DFT results

Within one-shot HSE06 on r2SCAN+rVV10 orbitals and geometries, a free-standing (011) film of 3 cation layers cut from antipolar orthorhombic (Pbca) HfO2 (indexed on a 10.0 × 5.2 × 5.0 Å cell, bare) (remark: not checked against measurements) is found to have an energy of the crystal that it was cut from relative to the bulk monoclinic (P21/c) phase of 56.9 meV per cation. The (Be_Si–H_i) defect complex in 4H-carborundum (Si site with quasi-cubic stacking, spin magnetic moments of 1 μB in the 0 charge state and 0 μB in the -1 charge state, with the -1 state in a metastable atomic configuration) was studied in HISS + one-dimensional multiphonon theory with HSE06 coupling (remark: from an extrapolated curve; near or past the s-wave limit, so it only shows fast capture; such values missed their lab check badly, and real capture can be far faster), where its direct multiphonon capture cross-section at 300 K (hole capture at charge -1) equals 3.2e-12 cm². An O_Se center in wurtzite cadmium(II) selenide [P6_3mc] was studied in HSE06 hybrid DFT, where its only stable charge equals 0.00 e. Within rev-vdW-DF2, Al(iPr-amd)(CH3) adsorbed on Al-terminated θ-CuAl2(001) (iPr-amd: N,N'-diisopropylacetamidinate) is found to have a Al-N bond length within the adsorbate of 2.00 Å and a longest C-N bond length within the adsorbate of 1.53 Å. Within HSE06-D3(BJ)//r2SCAN+rVV10, the etch step (*Si)SiF3 + H2O(g) → *SiH + SiF3(OH)(g) (H2O breaking the last Si-Si back bond; once the site has reacted with 2 HF) on hydrogen-terminated silicon (110) with one Si-H bond per top-layer atom (periodic slab with a lateral area of 1.25 nm²) (remark: r2SCAN+rVV10 missed its lab check on barriers) is found to have an activation barrier (from the adsorbed state) of 1.10 eV and a transition-state energy (relative to the separated reactants) of 0.95 eV. An O atom (bonded to 1 In and 2 Ga at 1.84 to 2.24 Å) in amorphous InGaZnO4 of low density (4.75 g/cm³) (defect-free, quenched sample 3) was studied in r2SCAN meta-GGA (remark: such values missed their lab check; a learned potential made the glass), where its quadrupole coupling C_Q of ¹⁷O equals 5.38 MHz and its field-gradient asymmetry η equals 0.46. yttrium-doped HfO2, monoclinic P21/c polymorph, 6.25% cation-site substitution, 1.56% of O sites vacant as compensation (film constrained in plane to the (001) net of the polar phase, biaxially strained by -3%, own lowest-energy orientation, alloy modeled by one Hf30Y2O63 SQS) was studied in r2SCAN+rVV10, where its mean Bader charge of Y equals 2.21 e, its mean Bader charge of Hf equals 2.71 e and its mean Bader charge of O equals -1.36 e. PH3/(2×1)-O/W(110) with half a monolayer of threefold-site O (coverage 0.88 per nm², reacted: split into PH2 (on W) and H (on W), 1 P-H bond opened) was studied in RPBE (remark: not checked against measurements; other products may be lower), where its reactive adsorption energy from the gas (negative if exothermic) equals -1.08 eV. Within RPBE//rev-vdW-DF2, CHCHC* dissociation into CHC* and CH* on Ru(10-11) is found to have an activation barrier from the adsorbed reactant of 0.58 eV. Within r2SCAN+rVV10//rev-vdW-DF2, the reaction HBr* → Br* + H* on Mo(110) precovered with 3.6 Br per nm² (1.12 nm² cell) (remark: the same calculation in rev-vdW-DF2 missed its lab check on clean surfaces' barriers; any barrier to entering the layer is left out; the saddle is mainly another motion than the bond's breaking) is found to have an energy of the transition state relative to the gas-phase reactant of -0.59 eV. Within LAK on r2SCAN geometries, an In atom (bonded to 5 O; to 6 O without the defect; 3.32 Å from the defect) at interstitial H (charge -1; as a hydroxyl; nearest metals In at 2.5 Å, In at 2.8 Å, In at 2.8 Å, Ga at 2.8 Å and Zn at 2.9 Å) in amorphous mixed oxide of indium, gallium and zinc in the atomic proportions 10:1:1 (remark: such values missed their lab check, which had only other elements; a learned potential made the glass; it may ionize in a larger cell; metals trap two of the electrons, and in HSE06 such forms are almost never as stable as charge +1; includes a lasting rearrangement of the glass) is found to have a quadrupole coupling C_Q of ¹¹⁵In of 170 MHz. the Ir(CH2CHCH2)3 adsorbate on the Al/Ir-terminated IrAl(110) facet was studied in optB88-vdW//rev-vdW-DF2 (remark: the same calculation in rev-vdW-DF2 missed its lab check on binding energies), where its harmonic free energy of adsorption at 10 Pa (200 °C) equals 0.64 eV, its harmonic free energy of adsorption at 10 Pa (300 °C) equals 0.93 eV and its harmonic free energy of adsorption at 10 Pa (400 °C) equals 1.22 eV. A V_Hf center in ordered Hf0.5Zr0.5O2 [Pc] (ordered alloy, ground-state structure in each charge state) was studied in HSE06 hybrid DFT (remark: not checked against measurements), where its lowest principal value of the elastic dipole (positive if it expands the crystal) (charge -2, Fermi level at the valence band top) equals -3.0 eV, its middle principal value of the elastic dipole (positive if it expands the crystal) (charge -2, Fermi level at the valence band top) equals 9.2 eV and its highest principal value of the elastic dipole (positive if it expands the crystal) (charge -2, Fermi level at the valence band top) equals 17.8 eV. Within scalar-relativistic r2SCAN, the Br–Cd pair (neutral atoms, isolated) (pair potential normalized to the Coulomb repulsion of the bare nuclei, lowest electronic state obtained) (remark: not checked against measurements) is found to have a screening function (0.7 Å apart) of 0.0239, a screening function (0.8 Å apart) of 0.0168, a screening function (0.9 Å apart) of 0.0115, a screening function (1 Å apart) of 0.00791, a screening function (1.1 Å apart) of 0.00547 and a screening function (1.2 Å apart) of 0.00383. Within r2SCAN + Landauer transport, a melt-quenched TaN interlayer about 10 Å thick between bcc W(110) electrodes (minimum-energy sample out of 3 small ones, bottom layer first, close-packed directions ∥) (remark: this method missed its lab check on sharp joins of pure metals; a learned potential made the glass) is found to have a specific resistance of 5.57 fΩ m², a mean electron reflection probability of 81.7 % and a Landauer conductance per area of 0.1467 ×10¹⁵ S/m². Within r2SCAN + Boltzmann transport with a constant relaxation time, gamma-titanium monohydride [P4_2/mmc] (r2SCAN-relaxed structure) (remark: this method missed its lab check on Hall coefficients for a constant mean free path; the lattice has imaginary phonons at 295 K in one or more functionals; a component's sign depends on the scattering that is assumed; so anisotropic that a polycrystal's value can lie far from the mean) is found to have an ordinary weak-field Hall coefficient at 295 K (negative if electron-like) (field along a) of -0.152 ×10⁻¹⁰ m³/C, an ordinary weak-field Hall coefficient at 295 K (negative if electron-like) (field along c) of 1.64 ×10⁻¹⁰ m³/C and an ordinary weak-field Hall coefficient at 295 K (negative if electron-like) (averaged over directions) of 0.444 ×10⁻¹⁰ m³/C. Within HSE06 hybrid DFT, Ni on Zr's site in monoclinic ZrO2 [P21/c] (in its lowest form at each charge) (remark: not checked against measurements) is found to have a transition level above valence band (-1/-2) of 1.42 eV, a pressure coefficient of the transition level's height above the valence band (-1/-2) of 20 meV/GPa and a pressure coefficient of the transition level's depth below the conduction band (-1/-2) of -23 meV/GPa. A P_Al center in 2H-aluminium nitride (charge q = 0, n_def = 1×10²⁰ cm⁻³) was studied in r2SCAN + T-matrix and Boltzmann transport (remark: this method missed its lab check), where its mean phonon-defect scattering rate from the force-constant change alone (2 THz) equals 2.5 ns⁻¹, its mean phonon-defect scattering rate from the force-constant change alone (3 THz) equals 23 ns⁻¹, its mean phonon-defect scattering rate from the force-constant change alone (4 THz) equals 180 ns⁻¹, its mean phonon-defect scattering rate from the force-constant change alone (6 THz) equals 120 ns⁻¹, its mean phonon-defect scattering rate from the force-constant change alone (8 THz) equals 110 ns⁻¹ and its mean phonon-defect scattering rate from the force-constant change alone (12 THz) equals 120 ns⁻¹. Within HSE06-D3(BJ)//r2SCAN+rVV10, the reaction O-AlMe2* → O-Al(CH2)* + CH4 (hydrogen transfer between ligands; following O-H* + AlMe3 → O-AlMe2* + CH4; the grafted Al is bonded to one O and one OH of the surface) on α-cristobalite SiO2(101) with 4.9 single silanols per nm² (1.63 nm² cell) (remark: not checked against measurements; a lower path may exist) is found to have an activation barrier of 3.18 eV. Within ωB97M-V//ωB97X-D3(BJ), gaseous FeCl2 (name: iron dichloride) is found to have a change in the cation's energy on relaxing from the neutral's geometry of -0.18 eV and a change in the anion's energy on relaxing from the neutral's geometry of -0.03 eV. Ge2 Ni2 Y1 [I4/mmm] was studied in RPBE, where its lattice constant a equals 4.1058 Å and its lattice constant c equals 9.9174 Å. Experiment gives Ge2 Ni2 Y1 (I4/mmm) a = 4.042, c = 9.776 Å (ThCr2Si2 type). Within r2SCAN-D4/SMD//B3LYP-D4, the aqueous cleavage of the Si-O bond of SiF3-OGe(OH)3 (a cluster model of SiGe's oxide) by water (3 further explicit waters, in pure water, associative path) (remark: this method missed its lab check; the change with temperature is unreliable) is found to have a log10 of the Eyring rate per bond in s⁻¹ (80 °C, in pure water) of 8.1 and a log10 of the Eyring rate per bond in s⁻¹ (160 °C, in pure water) of 7.2. N at the Ir(111)/β-Si3N4(0001) coincidence interface (areal solute density 1/1.60 nm⁻², commensurate 25:3 surface cells, θ = 30°, ε(Si3N4) = 3.2%, 3.2%) was studied in r2SCAN meta-GGA (remark: this method missed its lab check; an idealized interface, with no sites tried inside the Si3N4), where its Rice-Wang change in the work of separation per solute atom (negative if embrittling) (solute on the Ir fracture surface) equals -0.61 eV and its change in the work of separation per area (solute on the Ir fracture surface) equals -0.06 J/m². Within optB88-vdW//rev-vdW-DF2, IrP2 [P21/c] (remark: not checked against measurements) is found to have a harmonic free energy of formation at 200 °C (from solid Ir and black phosphorus) of -0.680 eV/atom, a harmonic free energy of formation at 300 °C (from solid Ir and black phosphorus) of -0.672 eV/atom and a harmonic free energy of formation at 400 °C (from solid Ir and black phosphorus) of -0.665 eV/atom. Within r2SCAN meta-GGA, Co segregated at the Σ9 (114)[1-10] symmetric tilt grain boundary in fcc Rh (on the Rh site under the strongest compression, 1 solute/1.23 nm²) (remark: this method missed its lab check) is found to have a segregation energy from a substitutional site in bulk Rh (negative if bound) of -0.15 eV. F⁻-induced Ga–O bond scission in the Ga2O3 model cluster GaF2(H2O)-OGa(OH)2(H2O) in water (3 added explicit waters, c(etchant) = 1 mol/L, via initial addition of the new group to the metal) was studied in ωB97M-V/SMD//B3LYP-D4 (remark: this method missed its lab check; the metal has fewer neighbors than in many solids, so may react far more easily than its film; the metal may hold too few waters; ωB97M-V's barriers on metals are below measured ones; forms with a further bridge, which can be much lower, were left out), where its gas-phase electronic part of the Gibbs energy barrier at 25 °C equals 26.2 kJ/mol, its continuum solvation part of the Gibbs energy barrier at 25 °C equals 7.7 kJ/mol, its zero-point part of the Gibbs energy barrier at 25 °C equals -2.1 kJ/mol, its thermal enthalpy part of the Gibbs energy barrier at 25 °C equals -0.8 kJ/mol and its entropic (-TΔS) part of the Gibbs energy barrier at 25 °C equals 0.5 kJ/mol. F bound to the Ni vacancy in Ni3Si (trinickel silicide) [Pm-3m] (F coordinated by 1 Si and 2 Ni) was studied in PBEsol on rescaled r2SCAN geometries (remark: not checked against measurements), where its binding energy of interstitial F to the vacancy (positive if they attract, without zero-point energy) equals 2.36 eV and its binding energy of interstitial F to the vacancy (positive if they attract, with zero-point energy from r2SCAN) equals 2.39 eV. Within DFT-LDA, layered hexagonal (held flat) Al0.67Sc0.33N with compensating vacancies on 2.08% of the cation sites and compensating vacancies on 2.08% of the N sites (zero stress, one Al31Sc16N47 special quasirandom structure (SQS)) (remark: the same calculation in HSE06 missed its lab check) is found to have a calculated band gap (counting any defect levels) of 1.0 eV. Within r2SCAN meta-GGA, an O atom (bonded to 2 In and 2 Zn at 1.97 to 2.14 Å) in amorphous In-Ga-Zn oxide (In:Ga:Zn = 4:1:1) (defect-free, quenched sample 3) (remark: such values missed their lab check; a learned potential made the glass) is found to have a quadrupole coupling C_Q of ¹⁷O of -1.33 MHz and a field-gradient asymmetry η of 0.29. An N atom (bonded to 2 C and Hf) of intact adsorbed HfCp(NMe2)3 on bare RuAl(110) (coverage 1.00 per nm²) was studied in r2SCAN ΔSCF on r2SCAN+rVV10 geometries (remark: not checked against measurements; partly dissociated, with a bond stretched by over 18%; at best metastable, as a reacted form is lower; the hole is probably overscreened in this small cell; a charge-transfer final state, so the main line may lie higher), where its core-level N 1s binding-energy shift (relative to N bonded to 2 C and Hf in gaseous HfCp(NMe2)3, after adding the adsorbate-free surface's work function) equals -0.11 eV and its final-state (screening) part of the N 1s shift (relative to N bonded to 2 C and Hf in gaseous HfCp(NMe2)3, after adding the adsorbate-free surface's work function) equals -1.49 eV. 7-ML WSe2 with AbA/BcB/CaC/AbA/BcB/CaC/AbA interlayer registry (site order: bottom to top, uppercase = anion) was studied in HSE06 on r2SCAN+rVV10 geometries (remark: not checked against measurements), where its mean electrostatic potential at layer 2's atoms minus layer 1's (from the bottom) equals -37.4 mV, its mean electrostatic potential at layer 3's atoms minus layer 2's (from the bottom) equals -46.3 mV, its mean electrostatic potential at layer 4's atoms minus layer 3's (from the bottom) equals -46.7 mV, its mean electrostatic potential at layer 5's atoms minus layer 4's (from the bottom) equals -46.9 mV, its mean electrostatic potential at layer 6's atoms minus layer 5's (from the bottom) equals -46.8 mV and its mean electrostatic potential at layer 7's atoms minus layer 6's (from the bottom) equals -52.5 mV. Within RPBE, a 3-atom Ru cluster on bare C54-TiSi2(001) (lowest energy found, reactions with the surface allowed) (remark: the same calculation in r2SCAN+rVV10 missed its lab check; may include a change of the surface itself; it reacts with the surface, and a lower structure may well be missing; the thin slab distorts; the surface is metastable, as it has a lower form) is found to have a binding energy per atom against isolated adatoms (positive if bound) of -0.41 eV, an energy per atom relative to the bulk metal of -0.17 eV and a binding energy per atom against free atoms (positive if bound) of 6.15 eV.